r2SCAN predicts that Sc2IrSi2 (space group C2/m) has a Sc 3d PDOS at EF (states/eV/Sc atom) of 0.79, an Ir 5d PDOS at EF (states/eV/Ir atom) of 0.41 and a Si 3p PDOS at EF (states/eV/Si atom) of 0.18.

r²SCAN+rVV10 gives Ca2Bi10O17 (space group P1) a density of states effective mass of holes of 10 m_e, an effective valence band density of states (300 K) of 8.3e+20 cm^-3 and an energy separation between the two highest valence bands of 0.01 eV.

r2SCAN gives GaInMg2Sc2 (space group P-6m2, #187) a small-sphere absorption in water over the 400–700 nm range of 16 μm²/μm³ and a small-sphere absorption in water over the 700–1350 nm range of 5.6 μm²/μm³.

r2SCAN predicts that K2Ni2PuS4 (space group C2/m, #12) has a calculated band gap with SOC of 0.00 eV.